At the r²SCAN+rVV10 level, the reaction O-H* + HfCl4 → O-HfCl3* + HCl at a full inhibitor layer of dichlorodimethylsilane (bound by SiMe2Cl2 + H* → SiC2H6Cl* + HCl; 3.3 per nm²) on amorphous HfO2 with 6.7 OH per nm² (1.19 nm² cell) (remark: not checked against measurements; one patch of a glass that a learned potential made) shows a transition-state level, with the zero of energy at the separated reactants of 1.33 eV, an E_a from the adsorbed state of 2.01 eV, an inhibitor-induced shift in transition-state energy (inhibited minus uninhibited surface, each at its best site) of 2.97 eV, an energy change of reaction from isolated reactants to adsorbed products of 0.07 eV and an overall reaction energy, separated reactants to separated products of 0.33 eV.